First-principles data

1. ReSSe, 2D sheet, cell parameters taken from WSSe: DFT (PBEsol) work function Φ 4.28 eV
2. SnHfSSe3, 2D sheet: DFT (PBEsol) (remark: doubtful) work function Φ 5.84 eV
3. SnCuO2, sheet, +2.4% uniaxial strain in its plane, at right angles to a shortest lattice vector: DFT (PBE) work function Φ 5.17 eV
4. NbWS2Se2, 2D sheet: PW91 work function Φ 5.69 eV
5. In2STe2, 2D sheet: DFT (PBE) (remark: doubtful) work function Φ 5.66 eV
6. TiSSe, 2D sheet: DFT (PBE) (remark: doubtful) work function Φ 5.42 eV
7. Re2S3Se, 2D sheet: DFT-LDA (remark: doubtful) work function Φ 4.53 eV
8. C, 2D sheet: DFT (PBE) work function Φ 4.25 eV
9. ZrSnSSe3, sheet, +3.6% uniaxial strain along a shortest lattice vector, other dimensions held: vdW-DF-C09 (remark: doubtful) work function Φ 6.11 eV
10. SnMoSe3S, 2D sheet: DFT (PBEsol) (remark: doubtful) work function Φ 5.48 eV
11. GeSc2SeTe3, sheet: DFT (PBEsol) (remark: doubtful) work function Φ 4.70 eV
12. PdPtAsI, sheet, -1% biaxial strain in its plane: DFT (PBE) (remark: doubtful) work function Φ 4.69 eV
13. HfSnSe2Te2, sheet, +2.4% biaxial strain in its plane: DFT (PBE) work function Φ 5.68 eV
14. VS2, 2D sheet, uniaxial strain of +3% in the sheet plane, transverse to the shortest primitive vector: DFT-LDA work function Φ 5.68 eV
15. MoReS4, 2D sheet, biaxial in-plane strain ε = -0.8%: DFT-LDA work function Φ 4.70 eV
16. ZrSnSe4, 2D sheet: DFT (PBEsol) work function Φ 5.84 eV